* monoclinic HfO$_{2}$, pair made of the oxygen vacancy and a barium-for-hafnium substitution (V$_{\mathrm{O}}$–Ba$_{\mathrm{Hf}}$), net charge +1, electron spin 1/2, host O site with 3 bonds to Hf averaging 2.08 Å, symmetry close to C1: DD-PBE0 on HSE06 geometries (remark: this charge is never the stable one) total net spin on barium atoms 0.03 electrons, total net spin on hafnium atoms -0.03 electrons, total net spin on oxygen atoms 1.00 electrons